Calculated properties

## intermetallic Ta2Ni3 in No. 129
HSEsol results
D(E) averaged from about 0.2 eV below to about 0.2 eV above EF: 0.329 states/eV per atom

## Ba5Mg in C2/m, (100) surface, 20.5 Å film
r2SCAN meta-GGA results
average nearest-neighbor distance: 3.842 Å
vertical distance between the film's topmost and bottommost nuclei: 18.48 Å
shortest interatomic distance: 3.678 Å